First-principles data

Crystal, Symmetry, System, Method, Remark, Result, experiment
Cd2MgSSe2, No. 156, -, PET-OMat-S (machine-learned potential), -, volume 27.6 Å³/atom, -
YAlO3, No. 155, -, PBEsol, without LO-TO splitting, highest zone-center phonon frequency 694 cm-1, -
Al2Rh, C2/m, -, LDA, doubtful: it includes the strain energy of another functional's geometry, formation energy -0.61 eV/atom, -
BaSc2La, No. 123, -, PBEsol, -, lowest optical phonon at the zone centre (negative if imaginary) 48.96 cm⁻¹, -
Ti2IrAl5, No. 21, -, HSE06, doubtful: it includes the strain energy of another functional's geometry, formation energy -0.55 eV/atom, -
CaCuAl, No. 189, -, PET-MAD-S 1.6 (machine-learned potential), -, lowest optical phonon at the zone centre (negative if imaginary) 89.10 cm⁻¹, -
LaNbO4, No. 88, -, r2SCAN, -, static dielectric constant 16.8, "LaNbO4 (C2/c): static permittivity 20 (ceramic, at microwave frequency)"
Nb2Ag, No. 139, -, PBEsol, -, "density of states within about 0.2 eV of the Fermi level 0.715 states/eV per atom; Drude plasma energy (mean over directions) 6.132 eV; Drude plasma energy (in the basal plane) 6.614 eV; Drude plasma energy (along c) 5.031 eV; resistivity times mean free path, ρλ (mean over directions) 8.522 10⁻¹⁶ Ω m²; resistivity times mean free path, ρλ (in the basal plane) 7.143 10⁻¹⁶ Ω m²", -
KNa2BiBr6, No. 146, -, r2SCAN, without LO-TO splitting, highest zone-center phonon frequency 166 cm-1, -
Pd2AsTe, P-6m2, -, r2SCAN, -, "resistivity times mean free path, ρλ (in the basal plane) 11.63 10⁻¹⁶ Ω m²; resistivity times mean free path, ρλ (along c) 9.807 10⁻¹⁶ Ω m²", -
Mg2RhAl3, R-3m, -, r2SCAN, -, resistivity from phonons at 300 K (in the basal plane) 14.20 μΩ cm; resistivity from phonons at 300 K (along c) 12.21 μΩ cm; electron-phonon coupling constant λ 0.321; electrons' mean free path at 300 K 12.83 nm, -
YSc3O8, No. 8, -1.6% biaxial strain in the (010) plane, HSE06, -, calculated smallest direct gap 5.659 eV, -
Si4GeSn3, R3m, -, PBEsol, without LO-TO splitting, highest zone-center phonon frequency 439 cm-1, -
Sr2YFeO6, Fm-3m, -, HSE06, not the ground state, density 5.368 g/cm³; mean distance to the nearest neighbour 2.069 Å; lattice constant a 8.014 Å; mean distance from the Y site to its 6 nearest neighbours 2.173 Å, -
Fe2BiNbO6, No. 146, -, r2SCAN+rVV10, without LO-TO splitting, highest zone-center phonon frequency 670 cm-1, -
BiN2F5, Immm, on the lattice of SbN2F5, HSE06+D3(BJ), -, calculated band gap 4.80 eV, -